Simulation summary

crystal  system  functional  remark  result
Ge(100)-(2×1), with one H on each dimer atom  etch step H(g) → H (on the site's neighbour Ge), with the surface's Ge-Ge parted (the first reaction of H• near the Ge-Ge back bond of (*Ge)2GeH2; once the site has reacted with 1 H2), 1.28 nm² cell  r2SCAN+rVV10  -  dipole change Δμ per cell along the outward surface normal (adsorbed-product state minus starting surface) -0.06 e Å
α-quartz SiO<sub>2</sub>(10-10) at 7.6 vicinal silanol groups/nm²  etch step (*O)3Si(OH) + H2O(g) + H2O(g) → (*O)2Si(OH)2 + *OH + H2O(g) (H2O breaking the Si-O back bond, with a second H2O as the proton's relay), cell area 1.31 nm²  r2SCAN+rVV10  -  post-reaction outward dipole of the simulation cell minus that of the pre-reaction surface (any gas-phase product excluded) 0.29 e Å
dimerized Si<sub>0.5</sub>Ge<sub>0.5</sub>(100)-(2×1) with all dimer atoms singly capped by hydrogen  etch step (*Ge)(*Si)(*SiH)GeH + H2O2(g) → (*Si)(*SiH)GeH(OH) + *Ge(OH) (H2O2 breaking the Ge-Ge back bond), initial d(Ge–H) = 1.54 Å, d(Ge–Si) = 2.40 and 2.46 Å, d(Ge–Ge) = 2.44 Å at the reacting Ge, cleaved bond 2.44 Å, cell area 1.22 nm²  r2SCAN+rVV10  one random arrangement of the alloy  post-reaction outward dipole of the simulation cell minus that of the pre-reaction surface (any gas-phase product excluded) 0.17 e Å
a-Si<sub>3</sub>N<sub>4</sub> with coverages of 4.3 nm⁻² for F and 4.3 nm⁻² for NH  etch step (*N)SiF3 + CF4(g) → *N(CF3) + SiF4(g) (CF4 breaking the last Si-N back bond; once the site has reacted with 2 HF), reaction site: Si, initial bonds to F: 1.57, 1.58 and 1.58 Å, to N: 1.67 Å, bond broken: 1.67 Å, cell area: 1.16 nm²  r2SCAN+rVV10  a structure isn't fully relaxed; one patch of a glass that a learned potential made; one site of one small amorphous model; the surface is metastable, as it has a lower form  outward dipole moment of the cell at the TS relative to the unreacted surface -0.06 e Å; transition-state Hirshfeld charge of the reacting nitrogen atom -0.32 e; transition-state Hirshfeld charge of the reacting silicon atom 0.50 e; transition-state Hirshfeld charge of the reacting carbon atom 0.40 e; transition-state Hirshfeld charge of the reacting fluorine atom -0.25 e